First-principles data

## LiCoPO4 (C2/c)
r²SCAN+U results
θCW: -18 K
experiment: LiCoPO4 (Pnma): Curie-Weiss temperature = -90 K

## Rb2Co3S4 (Ibam)
r²SCAN results
θCW: -670 K